First-principles data

Q: What does MACE-MPA-0 (machine-learned potential) give for ZnLiKO₂ (space group P3m1, no. 156)?
A: The lowest optical phonon frequency at Γ (imaginary shown as negative) is 103.7 cm⁻¹.

Q: What does DFT (PBEsol) give for Al₃GaYN₅ (space group Imm2, no. 44) ((100) plane strained biaxially by +1%)?
A: The static k value is 10.9.